Simulation summary

r2SCAN+rVV10 predicts that Mn3 Rb2 S4 [#72] has a density of 3.56 g/cm³, an energy above competing phases of -80 meV/atom and a cohesive energy of 4.02 eV/atom. Measurements on it find a density of 3.42 g/cm³ (orthorhombic, Cs2Mn3S4 type, single crystal, X-ray).
r2SCAN+rVV10 gives Nb1 Ni1 Os1 [#63] a density of 13.33 g/cm³, an energy above competing phases of 138 meV/atom, a cohesive energy of 6.92 eV/atom and a states at Fermi level of 1.02 per eV per atom.
r²SCAN gives Ba3 Bi2 O8 [#166] a density of 6.59 g/cm³, an energy above competing phases of 99 meV/atom and a cohesive energy of 4.49 eV/atom.
r2SCAN+U gives Mn1 O7 P2 [#176] a density of 3.10 g/cm³ and an energy above competing phases of 9 meV/atom.